DFT results

Task: estimate the r²SCAN result for Li$_2$CuP$_2$O$_7$ (C2/c) (at a temperature of 300 K).
Answer: 4ph percentage of the scattering rate of heat-carrying modes 10 and off-diagonal contribution to lattice thermal conductivity in percent 8

Task: estimate the r²SCAN result for CaGe(SO4)3 (R3c) (at 300 K).
Answer: 4ph percentage of the scattering rate of heat-carrying modes 15 and off-diagonal contribution to lattice thermal conductivity in percent 23

Task: estimate the r²SCAN+U result for CsFe(SO4)2 (P-3) (at 300 K).
Answer: 4ph percentage of the scattering rate of heat-carrying modes 15 and off-diagonal contribution to lattice thermal conductivity in percent 11

Task: estimate the r²SCAN result for K2PdC2 (P-3m1) (at 300 K).
Answer: 4ph percentage of the scattering rate of heat-carrying modes 11 and off-diagonal contribution to lattice thermal conductivity in percent 3